Calculated properties

HSE03 predicts that Mg₃SeTe₂ (P6̄m2, hexagonal) has a theoretical VBM–CBM gap of 0.9 eV.

PBEsol predicts that Au3Cu4 (Imm2) has a theoretical VBM–CBM gap of 0.0 eV.

PBE predicts that a 2D form of In₃GaSe₃S (biaxially strained in plane by +1.5%) has an ionisation energy of 5.9 eV.

PBE0 predicts that CuInF₄ (C2/m, monoclinic) (remark: doubtful: the step to a band edge, which was taken from another method's bands, may not hold here) has a theoretical lowest direct band-gap energy E_dir of 1.765 eV.

MACE-MPA-0 (machine-learned potential) predicts that PdCuAl₄ (P4/mmm, tetragonal) has a ΔHf of -0.3 eV/atom.

Experimentally, unstrained ZnS (phase not stated) has a density of 4.09 g/cm³ (Irtran 2). PBEsol predicts that ZnS (P63mc) (+2% biaxial strain in the (0001) plane) has a cell length a of 3.864 angstrom, a lattice parameter c of 61.14 angstrom, a ρ of 4.093 g/cm3, an average distance from each atom to its closest neighbor of 2.327 angstrom, a minimum first-shell coordination distance d_min of S of 2.326 angstrom and a longest S–neighbour distance in the first coordination sphere of 2.349 angstrom.

MACE-MPA-0 (machine-learned potential) gives LiCuH₂ (R3̄m, rhombohedral) (starting from the R3̄m structure) a ΔHf of -0.2 eV/atom.

PBE predicts that a sheet of ZrSn2S6 (on the lattice of TiSn2S6) has a theoretical lowest direct band-gap energy E_dir of 1.383 eV.

MS2 predicts that a 2D form of CrPSe₄ (biaxially strained in plane by +6%) has an EA of 5.1 eV.

r²SCAN gives TiCrC₂ (R3̄m, rhombohedral) (remark: doubtful: it includes the strain energy of another functional's geometry) a ΔHf of -0.4 eV/atom.

rev-vdW-DF2 predicts that H12CuSnN2O6 (P-1) (-3% biaxial strain in the (100) plane) has a maximum local spin moment of 0.581 μB, an elastic strain energy of 5.218 meV atom⁻¹ and an average in-plane stress (tensile positive) of -3.336 GPa.

PBE+SOC predicts that a 2D form of WMoSe₄ (biaxially strained in plane by +0.5%) has a theoretical lowest direct band-gap energy E_dir of 1.341 eV.